DFT results

r2SCAN+rVV10 run on Cs2NaAlCl6 [Fm-3m] finished: volume = 26.3 Å³ per atom
r²SCAN run on TiTa2Al2C4 [R-3m, No. 166] finished: volume = 11.6 Å³ per atom
r²SCAN run on ScGa6AlO12 [R3, No. 146] finished: volume = 9.8 Å³ per atom
r²SCAN run on Si: the Si(001) surface with 3 O and 2 Si added, structure 0065e1 finished: energy from the start = -0.18 eV
r2SCAN+rVV10 run on CsPaO3 [Fd-3m] finished: net moment = 0.00 μB per atom
r²SCAN run on Li2Pd [P6/mmm, No. 191] finished: energy of formation = -0.34 eV per atom
HSE run on ThO(TeO3) [P21/c, No. 14] finished: calculated band gap = 5.24 eV
r²SCAN run on UFe2GeSi [I4mm, No. 107] finished: density = 9.19 g/cm³, energy above competing phases = 2 meV/atom, cohesive energy = 5.01 eV/atom, states at Fermi level = 0.56 per eV per atom
r²SCAN run on La3Mg3Ni2Ag [P-62m, No. 189] finished: net moment = 0.00 μB per atom
Our DFT code (r2SCAN) run on GaAs grown in a hydrogen ambient (10^−1 bar, 750 °C, anion share 0.5) with Be at a doping level of 10^16.4 cm⁻³ and given a post-growth anneal at 400 °C finished: log10 of the holes per cm³ = 16.39, supersaturation = -1.48 eV
r2SCAN+rVV10 run on BaBiO2I [P4/nmm], (001) surface finished: semilocal ionisation energy = 6.86 eV, semilocal electron affinity = 5.22 eV
r²SCAN run on Ra2SiS4 [P21/m, No. 11] finished: volume = 29.1 Å³ per atom
HSE run on Zn2GaSe3Br [P1, No. 1] finished: calculated least direct gap = 2.78 eV
GGA-PBE run on AcIr [Pm-3m, No. 221] finished: density = 13.59 g/cm³, energy above competing phases = 173 meV/atom, cohesive energy = 5.91 eV/atom, states at Fermi level = 0.50 per eV per atom
GGA-PBE run on full-Heusler Ru2VSi finished: energy of formation = -0.55 eV per atom
r2SCAN+D4 run on Li2SeO4 [Fddd] finished: density = 3.38 g/cm³, energy above competing phases = 48 meV/atom
r2SCAN (on a learned potential's structures, which DFT didn't relax again where its forces were small, with any size correction from that potential's own relaxations) run on In2CrGeO8 [Amm2], ion: Cu, by: interstitial, directions: 1 finished: migration barrier for interstitial Cu = 1.60 eV
r2SCAN+rVV10 run on Cs2Ag2IBr3 [P-4m2, No. 115] finished: net moment = 0.00 μB per atom
HSE run on Cd3O(OH)4 [R-3m] finished: calculated band gap = 2.38 eV
r²SCAN run on ScFeSi [Pnma, No. 62] finished: energy of formation = -0.61 eV per atom
HSE run on BaInSiH [P3m1] finished: calculated least direct gap = 1.46 eV
HSE run on LiOH·H2O [C2/m, No. 12] finished: calculated least direct gap = 6.88 eV
VASP (PBEsol with hybrid band edges) run on InSe with Cd impurities at 10^16.2 cm⁻³, grown at 650 °C under conditions corresponding to 0.9 on a scale from anion-poor (0) to anion-rich (1) finished: log10 of the holes per cm³ = 0.9868, log10 of the compensating charge per cm³ = 17.63
r2SCAN+rVV10 run on Th2ZnP2O2 [P-4m2] finished: energy of formation = -2.44 eV per atom